First-principles data

PBEsol predicts that SmYCo (space group No. 71) (ε_biax = +1% in the (100) plane, all other strains zero) (remark: doubtful) has a density of states within about 0.2 eV of the Fermi energy of 3.676 states/eV per atom, a DOS spin polarization near EF of 78.35 %, a largest local spin magnetic moment μ_spin of 5.548 Bohr magnetons, a strain energy per atom of 0.890 meV/atom and an average in-plane stress (tensile positive) of 0.738 GPa.
PBEsol gives Cu3Au-type TiPt3 (ε = -3% along [110], all other strain components zero) (remark: doubtful) a density of states within about 0.2 eV of the Fermi energy of 0.450 states/eV per atom and a mean carrier speed at the Fermi energy of 2.537 10⁵ m/s.
r²SCAN predicts that Ti2MnPt2CuMg2 (space group P-4m2) has a density of states within about 0.2 eV of the Fermi energy of 0.387 states/eV per atom, a VRH shear modulus G of 75.37 GPa, a Hill Young's modulus EH of 194.5 GPa, a second-order elastic constant C11 of 266.1 GPa, a second-order elastic constant C12 of 83.21 GPa and a second-order elastic constant C13 of 119.5 GPa.
r²SCAN gives MoNi5Al4 (space group No. 123) (under biaxial strain of +1.5% in the (001) plane) a density of states within about 0.2 eV of the Fermi energy of 0.623 states/eV per atom, a strain energy per atom of 2.627 meV/atom and an average in-plane stress (tensile positive) of 2.589 GPa.
WC gives Fe2PtNi5 (space group No. 65) (under biaxial strain of +1.5% in the (001) plane) a density of states within about 0.2 eV of the Fermi energy of 0.736 states/eV per atom, a DOS spin polarization near EF of -58.05 % and a largest local spin magnetic moment μ_spin of 2.913 Bohr magnetons.
PBEsol+SOC gives Zr2CoSb (space group No. 11) a density of states within about 0.2 eV of the Fermi energy of 0.795 states/eV per atom.
TM predicts that SrCoHgGa2 (space group No. 123) has a density of states within about 0.2 eV of the Fermi energy of 0.612 states/eV per atom.
HSE06 gives BaSrCuP2 (space group Cmc21) (+1% biaxial strain in the (001) plane) a density of states within about 0.2 eV of the Fermi energy of 0.392 states/eV per atom.
r²SCAN predicts that Ni2AgCu5 (space group Pmm2) (-2% uniaxial strain along [100]) has a density of states within about 0.2 eV of the Fermi energy of 0.481 states/eV per atom, a strain energy per atom of 2.389 meV/atom and a σ (uniaxial, tension positive) of -3.324 GPa.
r²SCAN predicts that ZrGe2 (space group No. 180) (same cell size and shape as TiGe2) has a density of states within about 0.2 eV of the Fermi energy of 0.359 states/eV per atom.
PBEsol gives Pb4PtS2Se3 (space group R3m) a density of states within about 0.2 eV of the Fermi energy of 0.313 states/eV per atom.
r²SCAN gives Cu2CdSnSe4 (space group No. 25) (+3% [001]/[010] shear strain) a density of states within about 0.2 eV of the Fermi energy of 0.065 states/eV per atom, a strain energy per atom of 1.989 meV/atom and a shear component of the stress tensor of 0.866 GPa.
HISS+SOC predicts that Au2Pb5 (space group No. 166) (at 1.5 gigapascals) has a density of states within about 0.2 eV of the Fermi energy of 0.358 states/eV per atom.
SCAN gives Ta3Pd (space group No. 65) a density of states within about 0.2 eV of the Fermi energy of 0.914 states/eV per atom and a mean carrier speed at the Fermi energy of 4.229 10⁵ m/s.
r²SCAN predicts that Sr4AgCu3 (space group No. 25) (-0.5% strain applied along the [100] axis) has a density of states within about 0.2 eV of the Fermi energy of 0.541 states/eV per atom, a strain energy per atom of 0.115 meV/atom and a σ (uniaxial, tension positive) of -0.139 GPa.
HSEsol gives FeNi2Ga (space group P4/mmm) (at 5 GPa) a density of states within about 0.2 eV of the Fermi energy of 0.231 states/eV per atom, a DOS spin polarization near EF of 8.70 % and a largest local spin magnetic moment μ_spin of 3.174 Bohr magnetons.
optB86b-vdW predicts that Y3Fe2B2N3 (space group No. 139) (NSP calculation) has a density of states within about 0.2 eV of the Fermi energy of 0.530 states/eV per atom.
PBEsol predicts that rammelsbergite (NiAs2) (space group Pnnm) has a density of states within about 0.2 eV of the Fermi energy of 0.409 states/eV per atom.
BEEF-vdW gives Au2AsBi (space group No. 122) a density of states within about 0.2 eV of the Fermi energy of 0.535 states/eV per atom.
r²SCAN predicts that TiTaO4 (space group No. 119) (under biaxial strain of +1.6% in the (001) plane) has a density of states within about 0.2 eV of the Fermi energy of 0.339 states/eV per atom, a DOS spin polarization near EF of 78.91 %, a largest local spin magnetic moment μ_spin of 0.675 Bohr magnetons, a strain energy per atom of 6.046 meV/atom and an average in-plane stress (tensile positive) of 5.061 GPa.
SCAN+rVV10 gives Hf2InSi2 (space group No. 71) a density of states within about 0.2 eV of the Fermi energy of 0.358 states/eV per atom.
LDA (VWN) gives RhAl2Cu2 (space group No. 83) (under biaxial strain of -1% in the (001) plane) a density of states within about 0.2 eV of the Fermi energy of 0.416 states/eV per atom.
r²SCAN gives FeCo2Ni (space group I-4m2) (+0.8% biaxial strain in the (001) plane) a density of states within about 0.2 eV of the Fermi energy of 0.698 states/eV per atom, a mean carrier speed at the Fermi energy of 3.975 10⁵ m/s, a DOS spin polarization near EF of -62.37 %, a largest local spin magnetic moment μ_spin of 2.958 Bohr magnetons, an orbital moment m_orb of the most strongly magnetic element of 0.053 Bohr magnetons and a strain energy per atom of 0.473 meV/atom.
r²SCAN predicts that W2MoCo3 (space group No. 25) (at 3 gigapascals) has a density of states within about 0.2 eV of the Fermi energy of 1.069 states/eV per atom.